Computed values

## a-InGaZnO (In:Ga:Zn = 4:2:3), In atom (bonded to 5 O; 3.17 Å from the defect) at an O vacancy holding two H (charge 0; as two H on metals; the missing O was bonded to 1 In, 1 Ga and 2 Zn; nearest metals Ga at 1.6 Å, Zn at 1.9 Å, In at 2.5 Å, Zn at 2.7 Å and Zn at 3.4 Å)
HSE06 on r2SCAN geometries results
remark: such values missed their lab check, which had only other elements; a learned potential made the glass; the sign means little, as η is near 1
nuclear quadrupole interaction constant C_Q(¹¹⁵In): -161 MHz

## zinc-blende SiGe in F-43m, Mn on Si's site, an ordered alloy, charge -2, spin 5/2, about Td symmetry, nucleus: Ge with 4 Si at 2.39 to 2.41 Å, 6.06 Å from the atom with the most spin, mean of 12 alike
DD-PBE0 on HSE06 geometries results
remark: the isotropic part lacks core polarization
a_iso(⁷³Ge): -1.35 MHz
anisotropic ⁷³Ge hyperfine coupling constant b (A∥ = a + 2b): -0.12 MHz

## initial complex formed between Ta(OH)I₄ and H₂O in the gas phase before protolytic cleavage to Ta(OH)₂I₃ and HI, multiplicity = 1
ωB97X-D3(BJ) results
S − S(separated reactants) at 298 K and 1 bar: -141.2 J/(mol K)
net Hirshfeld charge on the first reactant moiety: -0.20 e

## indium zinc oxide (amorphous, 1 In per 2 Zn), O atom (bonded to 4 Zn; 2.56 Å from the defect) at interstitial H (charge -1; as H on metal; nearest metals Zn at 1.6 Å, In at 2.2 Å, Zn at 2.4 Å, Zn at 3.1 Å and In at 3.3 Å)
DFT (r2SCAN) results
remark: not checked against measurements; a learned potential made the glass; usually not the lowest form at this charge; without the cell's charged background, about 0.2 eV higher per unit of positive charge; with the core hole its sign may differ
initial-state ΔBE(O 1s) vs. the O mean in the defect-free film: -0.39 eV
change in the atom's initial-state O 1s binding energy on introducing the defect: -0.13 eV

## bixbyite indium oxide in Ia-3, rhenium on the indium site (Re_{In}), indium site having 6 oxygen neighbours, mean distance 2.18 Å, excess of spin-up over spin-down worth 2 μB at charge +2 and 3 μB at charge +1, charge +2 relaxed to a metastable form
hybrid DFT (HSE06) results
remark: the host also self-traps holes; such values missed their lab check
luminescence band width at 0 K for capture of a hole by the defect with charge +1: 0.48 eV

## alpha-alumina in R-3c, silver on the aluminum site (Ag_{Al}), charge 0, spin 1, about C3 symmetry, nucleus: Al with 6 O at 1.82 to 1.99 Å, 3.25 Å from the atom with the most spin, mean of 3 alike
r2SCAN on HSE06 geometries results
remark: the sign means little, as η is near 1
²⁷Al nuclear quadrupole coupling constant (NQCC): -2.93 MHz

## isolated Sb atom adsorbed at the B-type ledge of Au(111) (triangular microfacet geometry)
DFT (PBEsol) results
remark: the same calculation in r2SCAN+rVV10 missed its lab check on barriers
migration barrier on the upper terrace, by hopping: 0.138 eV
diffusion barrier for hopping along the lower step edge: 0.455 eV
E_hop for descent over the step (from the upper edge): 0.729 eV
ESB for a descending hop (descent transition state relative to terrace transition state): 0.390 eV
activation energy for step descent via the exchange mechanism, starting at the upper edge: 0.214 eV
ES barrier for descent by exchange, E_saddle(step) − E_saddle(terrace): -0.125 eV

## decomposition of surface-bound HCHO to surface-bound HCO and H on Rh(111) with 9.9 coadsorbed CO per nm², surface cell area 1.01 nm²
RPBE//rev-vdW-DF2 results
remark: the barrier may be too high, as the path starts above the reactants' lowest state; the reactant is unbound in this method, so this means little
activation energy from the adsorbed reactant: 0.75 eV